Relaxed structures from a DFT study of the reaction PH3(g) + Cl* → PH2* + HCl(g) (exchange with a surface group; the two bonds swap partners) at a surface Ge atom on Cl-covered Ge(001)-2×1

They can include metastable forms and reference structures, such as a clean host or a free molecule. Learned potentials proposed many of the starting structures, and made any amorphous part.

A slab (Cl16Ge112H35P), relaxed in r2SCAN+rVV10 with the first 64 atoms held:
164
Lattice="16.001 0 0 0 16.001 0 0 0 27.5" pbc="T T F"
H 2 0.829 6
H 6 0.829 6
H 10.001 0.829 6
H 14.001 0.829 6
H 2 3.171 6
H 6 3.171 6
H 10.001 3.171 6
H 14.001 3.171 6
H 2 4.829 6
H 6 4.829 6
H 10.001 4.829 6
H 14.001 4.829 6
H 2 7.171 6
H 6 7.171 6
H 10.001 7.171 6
H 14.001 7.171 6
H 2 8.83 6
H 6 8.83 6
H 10.001 8.83 6
H 14.001 8.83 6
H 2 11.172 6
H 6 11.172 6
H 10.001 11.172 6
H 14.001 11.172 6
H 2 12.83 6
H 6 12.83 6
H 10.001 12.83 6
H 14.001 12.83 6
H 2 15.172 6
H 6 15.172 6
H 10.001 15.172 6
H 14.001 15.172 6
Ge 2 2 7
Ge 6 2 7
Ge 10.001 2 7
Ge 14.001 2 7
Ge 2 6 7
Ge 6 6 7
Ge 10.001 6 7
Ge 14.001 6 7
Ge 2 10.001 7
Ge 6 10.001 7
Ge 10.001 10.001 7
Ge 14.001 10.001 7
Ge 2 14.001 7
Ge 6 14.001 7
Ge 10.001 14.001 7
Ge 14.001 14.001 7
Ge 0 2 8.414
Ge 4 2 8.414
Ge 8.001 2 8.414
Ge 12.001 2 8.414
Ge 0 6 8.414
Ge 4 6 8.414
Ge 8.001 6 8.414
Ge 12.001 6 8.414
Ge 0 10.001 8.414
Ge 4 10.001 8.414
Ge 8.001 10.001 8.414
Ge 12.001 10.001 8.414
Ge 0 14.001 8.414
Ge 4 14.001 8.414
Ge 8.001 14.001 8.414
Ge 12.001 14.001 8.414
Ge 4.027 0 9.823
Ge 7.972 0 9.821
Ge 12.029 -0.001 9.821
Ge 15.974 0 9.823
Ge 4.028 4 9.824
Ge 7.973 4.001 9.823
Ge 12.027 4.001 9.823
Ge 15.973 4.001 9.824
Ge 4.028 8 9.823
Ge 7.973 8 9.823
Ge 12.028 8 9.823
Ge 15.973 8 9.823
Ge 4.027 12.001 9.823
Ge 7.972 12.001 9.821
Ge 12.029 12.001 9.821
Ge 15.974 12.001 9.823
Ge 2 0.001 11.16
Ge 2 4 11.161
Ge 10 4.003 11.161
Ge 2 8 11.161
Ge 10 7.998 11.161
Ge 2 12 11.161
Ge 10.001 12.003 11.154
Ge 10 15.999 11.154
Ge 6 0 11.309
Ge 14.001 0 11.309
Ge 6.001 4.002 11.311
Ge 14 4.002 11.311
Ge 6.001 7.999 11.311
Ge 14 7.999 11.311
Ge 6 12.001 11.309
Ge 14.001 12 11.309
Ge 2 2 12.538
Ge 10 1.997 12.527
Ge 1.999 6.001 12.538
Ge 10 6 12.545
Ge 2 10 12.538
Ge 10.001 10.004 12.527
Ge 2 14.001 12.536
Ge 10 14.001 12.532
Ge 6.001 2 12.766
Ge 14 2 12.765
Ge 6.004 6.001 12.772
Ge 13.997 6.001 12.771
Ge 6.001 10.001 12.766
Ge 14 10 12.766
Ge 5.999 14.001 12.765
Ge 14.001 14.001 12.765
Ge 0.088 2 14.081
Ge 3.912 2 14.081
Ge 8.094 2.001 14.072
Ge 11.907 1.999 14.071
Ge 0.088 5.999 14.081
Ge 3.911 6 14.081
Ge 8.092 6 14.094
Ge 11.908 6.001 14.092
Ge 0.088 10 14.08
Ge 3.912 10.001 14.081
Ge 8.094 10.001 14.071
Ge 11.907 10.001 14.072
Ge 0.089 14 14.079
Ge 3.91 14.001 14.08
Ge 8.09 14.001 14.075
Ge 11.911 14.001 14.076
Ge 0.739 -0.001 15.335
Ge 3.261 0 15.335
Ge 8.74 0 15.33
Ge 11.261 0 15.33
Ge 0.739 3.999 15.337
Ge 3.26 4 15.336
Ge 8.738 3.992 15.343
Ge 11.267 3.993 15.342
Ge 0.739 8 15.335
Ge 3.259 8.001 15.335
Ge 8.736 8.009 15.344
Ge 11.266 8.009 15.345
Ge 0.738 12 15.336
Ge 3.26 12.001 15.336
Ge 8.74 12 15.329
Ge 11.261 12.001 15.33
Cl 7.926 3.932 17.335
Cl 12.081 3.939 17.331
Cl 7.913 8.069 17.33
Cl 12.083 8.062 17.332
Cl 8.001 12.007 17.349
Cl 0 -0.001 17.354
Cl 3.999 0 17.355
Cl 0.013 4 17.361
Cl 3.987 4.002 17.36
Cl 0.011 8 17.359
Cl 3.986 8.001 17.359
Cl 0.002 12.001 17.357
Cl 3.996 12.002 17.357
Cl 11.997 12.006 17.351
Cl 8.002 15.995 17.35
Cl 11.998 15.996 17.351
P 9.885 5.974 19.679
H 8.605 5.92 20.291
H 10.383 4.893 20.453
H 10.364 6.948 20.595

A slab (Cl16Ge112H35P), relaxed in r2SCAN+rVV10 with the first 64 atoms held:
164
Lattice="16.001 0 0 0 16.001 0 0 0 27.5" pbc="T T F"
H 2 0.829 6
H 6 0.829 6
H 10.001 0.829 6
H 14.001 0.829 6
H 2 3.171 6
H 6 3.171 6
H 10.001 3.171 6
H 14.001 3.171 6
H 2 4.829 6
H 6 4.829 6
H 10.001 4.829 6
H 14.001 4.829 6
H 2 7.171 6
H 6 7.171 6
H 10.001 7.171 6
H 14.001 7.171 6
H 2 8.83 6
H 6 8.83 6
H 10.001 8.83 6
H 14.001 8.83 6
H 2 11.172 6
H 6 11.172 6
H 10.001 11.172 6
H 14.001 11.172 6
H 2 12.83 6
H 6 12.83 6
H 10.001 12.83 6
H 14.001 12.83 6
H 2 15.172 6
H 6 15.172 6
H 10.001 15.172 6
H 14.001 15.172 6
Ge 2 2 7
Ge 6 2 7
Ge 10.001 2 7
Ge 14.001 2 7
Ge 2 6 7
Ge 6 6 7
Ge 10.001 6 7
Ge 14.001 6 7
Ge 2 10.001 7
Ge 6 10.001 7
Ge 10.001 10.001 7
Ge 14.001 10.001 7
Ge 2 14.001 7
Ge 6 14.001 7
Ge 10.001 14.001 7
Ge 14.001 14.001 7
Ge 0 2 8.414
Ge 4 2 8.414
Ge 8.001 2 8.414
Ge 12.001 2 8.414
Ge 0 6 8.414
Ge 4 6 8.414
Ge 8.001 6 8.414
Ge 12.001 6 8.414
Ge 0 10.001 8.414
Ge 4 10.001 8.414
Ge 8.001 10.001 8.414
Ge 12.001 10.001 8.414
Ge 0 14.001 8.414
Ge 4 14.001 8.414
Ge 8.001 14.001 8.414
Ge 12.001 14.001 8.414
Ge 4.027 0 9.824
Ge 7.969 0 9.825
Ge 12.024 0 9.823
Ge 15.976 0 9.821
Ge 4.031 4.001 9.826
Ge 7.963 4.003 9.828
Ge 12.027 3.995 9.813
Ge 15.981 3.999 9.818
Ge 4.028 8 9.829
Ge 7.965 8.001 9.831
Ge 12.031 8 9.817
Ge 15.982 8.001 9.822
Ge 4.031 12 9.826
Ge 7.963 11.999 9.828
Ge 12.026 12.005 9.813
Ge 15.98 12.003 9.818
Ge 10.001 3.994 11.149
Ge 10 12.006 11.15
Ge 2 0 11.163
Ge 9.996 -0.001 11.165
Ge 2.005 4.006 11.162
Ge 2.003 8.001 11.17
Ge 10.004 8.001 11.152
Ge 2.004 11.996 11.161
Ge 5.998 0 11.317
Ge 14.001 0 11.302
Ge 5.994 4.026 11.333
Ge 14 3.988 11.286
Ge 5.994 8.002 11.331
Ge 14.004 8 11.297
Ge 5.994 11.975 11.332
Ge 14 12.012 11.287
Ge 1.999 2.004 12.535
Ge 9.998 2.003 12.54
Ge 2.007 5.999 12.546
Ge 10.02 5.994 12.52
Ge 2.007 10.003 12.546
Ge 10.018 10.007 12.521
Ge 1.999 13.998 12.534
Ge 9.997 13.997 12.541
Ge 14.01 5.981 12.727
Ge 14.009 10.019 12.728
Ge 5.991 2.009 12.769
Ge 14.007 1.998 12.755
Ge 5.972 6.024 12.821
Ge 5.972 9.979 12.822
Ge 5.991 13.992 12.769
Ge 14.006 14.002 12.755
Ge 0.07 5.994 14.046
Ge 11.943 5.989 14.048
Ge 0.07 10.006 14.046
Ge 11.942 10.011 14.048
Ge 0.087 2.002 14.077
Ge 3.903 2.005 14.086
Ge 8.083 1.998 14.087
Ge 11.921 1.994 14.071
Ge 3.874 6.033 14.15
Ge 8.112 5.996 14.062
Ge 3.874 9.97 14.15
Ge 8.112 10 14.066
Ge 0.086 13.997 14.076
Ge 3.902 13.996 14.086
Ge 8.082 14 14.088
Ge 11.92 14.004 14.072
Ge 0.732 -0.001 15.328
Ge 3.253 0.001 15.333
Ge 11.269 -0.001 15.333
Ge 0.718 4.008 15.33
Ge 3.239 4 15.346
Ge 8.772 4.005 15.314
Ge 11.288 4.001 15.319
Ge 0.645 7.999 15.298
Ge 8.808 7.996 15.28
Ge 11.32 8 15.285
Ge 0.717 11.991 15.329
Ge 3.238 12.002 15.347
Ge 8.77 11.992 15.316
Ge 11.287 11.998 15.32
Ge 8.748 15.999 15.339
Ge 3.157 8.002 15.45
Cl 6.016 8.035 15.774
Cl 15.666 8.001 17.219
Cl 15.992 0 17.349
Cl 15.964 4.011 17.346
Cl 12.026 8.004 17.338
Cl 15.961 11.99 17.345
Cl 3.988 0.001 17.357
Cl 8.02 0.001 17.366
Cl 12.005 0.002 17.356
Cl 3.975 3.978 17.372
Cl 11.995 4.027 17.354
Cl 8.063 4.095 17.367
Cl 8.056 11.908 17.366
Cl 3.972 12.025 17.373
Cl 11.996 11.978 17.355
Cl 3.307 7.994 17.607
P 8.26 7.973 17.576
H 7.485 6.873 17.957
H 7.576 9.121 17.99
H 9.383 7.916 18.427

A slab (Cl15Ge112H34P), relaxed in r2SCAN+rVV10 with the first 64 atoms held:
162
Lattice="16.001 0 0 0 16.001 0 0 0 27.5" pbc="T T F"
H 2 0.829 6
H 6 0.829 6
H 10.001 0.829 6
H 14.001 0.829 6
H 2 3.171 6
H 6 3.171 6
H 10.001 3.171 6
H 14.001 3.171 6
H 2 4.829 6
H 6 4.829 6
H 10.001 4.829 6
H 14.001 4.829 6
H 2 7.171 6
H 6 7.171 6
H 10.001 7.171 6
H 14.001 7.171 6
H 2 8.83 6
H 6 8.83 6
H 10.001 8.83 6
H 14.001 8.83 6
H 2 11.172 6
H 6 11.172 6
H 10.001 11.172 6
H 14.001 11.172 6
H 2 12.83 6
H 6 12.83 6
H 10.001 12.83 6
H 14.001 12.83 6
H 2 15.172 6
H 6 15.172 6
H 10.001 15.172 6
H 14.001 15.172 6
Ge 2 2 7
Ge 6 2 7
Ge 10.001 2 7
Ge 14.001 2 7
Ge 2 6 7
Ge 6 6 7
Ge 10.001 6 7
Ge 14.001 6 7
Ge 2 10.001 7
Ge 6 10.001 7
Ge 10.001 10.001 7
Ge 14.001 10.001 7
Ge 2 14.001 7
Ge 6 14.001 7
Ge 10.001 14.001 7
Ge 14.001 14.001 7
Ge 0 2 8.414
Ge 4 2 8.414
Ge 8.001 2 8.414
Ge 12.001 2 8.414
Ge 0 6 8.414
Ge 4 6 8.414
Ge 8.001 6 8.414
Ge 12.001 6 8.414
Ge 0 10.001 8.414
Ge 4 10.001 8.414
Ge 8.001 10.001 8.414
Ge 12.001 10.001 8.414
Ge 0 14.001 8.414
Ge 4 14.001 8.414
Ge 8.001 14.001 8.414
Ge 12.001 14.001 8.414
Ge 4.027 0 9.822
Ge 7.972 0 9.822
Ge 12.027 0 9.823
Ge 15.973 0 9.823
Ge 4.03 4.001 9.825
Ge 7.973 4 9.823
Ge 12.027 4 9.822
Ge 15.974 4 9.822
Ge 4.028 8 9.822
Ge 7.973 8.001 9.823
Ge 12.028 8 9.821
Ge 15.974 8.001 9.822
Ge 4.03 12 9.825
Ge 7.973 12.001 9.823
Ge 12.025 12.001 9.823
Ge 15.974 12.001 9.822
Ge 2 0 11.16
Ge 10 0 11.16
Ge 2.001 4 11.159
Ge 9.999 4.001 11.16
Ge 2 8.001 11.159
Ge 10.002 8.001 11.157
Ge 2.001 12.001 11.159
Ge 9.998 11.998 11.163
Ge 5.999 0 11.308
Ge 14 0 11.31
Ge 6.003 4.005 11.314
Ge 14 3.999 11.307
Ge 5.999 8 11.31
Ge 14 8.001 11.307
Ge 6.003 11.996 11.314
Ge 14 12.002 11.307
Ge 2 2.001 12.536
Ge 10 2 12.535
Ge 2.001 6 12.535
Ge 10.001 6.003 12.532
Ge 2 10.001 12.535
Ge 9.998 9.997 12.537
Ge 2 14.001 12.536
Ge 9.999 14.001 12.536
Ge 5.999 2.001 12.764
Ge 14 2.001 12.765
Ge 6.01 6.007 12.773
Ge 13.999 5.999 12.761
Ge 6.009 9.994 12.774
Ge 13.998 10.002 12.761
Ge 5.999 14.001 12.764
Ge 13.999 14 12.765
Ge 0.089 2.001 14.079
Ge 3.911 2.002 14.079
Ge 8.088 2.001 14.077
Ge 11.911 2.001 14.079
Ge 0.087 5.998 14.075
Ge 3.912 6.003 14.078
Ge 8.104 6.042 14.085
Ge 11.911 6.004 14.072
Ge 0.086 10.002 14.074
Ge 3.912 9.999 14.078
Ge 8.1 9.958 14.092
Ge 11.91 9.997 14.074
Ge 0.088 14 14.078
Ge 3.91 14.001 14.079
Ge 8.087 14.002 14.078
Ge 11.91 14 14.08
Ge 0.738 0 15.333
Ge 3.259 0.001 15.333
Ge 8.74 0.001 15.334
Ge 11.261 0 15.334
Ge 0.739 4.001 15.335
Ge 3.261 4.003 15.333
Ge 8.734 4.016 15.309
Ge 11.256 4.005 15.326
Ge 0.729 8 15.327
Ge 3.247 8.001 15.33
Ge 11.233 8 15.316
Ge 0.738 12 15.333
Ge 3.259 12 15.333
Ge 8.733 11.986 15.311
Ge 11.255 11.996 15.327
Ge 8.719 7.997 15.433
Cl 7.988 4.031 17.338
Cl 12.019 7.998 17.33
Cl 15.996 7.999 17.349
Cl 7.989 11.974 17.34
Cl 0 0 17.353
Cl 3.996 0.004 17.355
Cl 8.001 0.005 17.355
Cl 11.998 0.002 17.355
Cl 0.002 4.001 17.357
Cl 4.002 4.007 17.353
Cl 11.975 4.013 17.356
Cl 3.958 8.002 17.361
Cl 3.997 11.999 17.355
Cl 11.973 11.992 17.357
Cl 15.999 11.999 17.353
P 7.917 7.957 17.612
H 8.882 6.986 17.993
H 8.75 9.046 17.99
